formula; symmetry; theory; average volume per atom [Å^3/atom]
tetragonal Ag1 Cl2 Cs2 F4 Tl1; I4/mmm; r2SCAN+SOC; 23.4